According to r2SCAN, N in an interstitial position in cubic C (Fd-3m, no. 227) (charge -1, C2v symmetry, local vibrational mode: the 2nd highest of 2) has an isotope shift of the harmonic wavenumber (¹⁵N in place of ¹⁴N at the defect's N) of -26.8 cm-1.
According to DD-r²SCAN, N at the O position in hafnium zirconium oxide (HfZrO4) (Pc, no. 7) (O site, CN = 1 Hf + 2 Zr, ⟨d⟩ = 2.11 Å, M = 0 μB (q = +3) and 1 μB (q = +2), metastable geometry for q = +2) (remark: it has rearranged away from the named sites; a lower electronic state was found; one vibration describes it poorly; such values missed their lab check) has a Huang Rhys factor (charge +3, from the geometry of charge +2) of 33, an effective phonon energy (charge +3, along the +3/+2 configuration coordinate) of 72 meV, a Huang Rhys factor (charge +2, from the geometry of charge +3) of 100 and an effective phonon energy (charge +2, along the +3/+2 configuration coordinate) of 35 meV.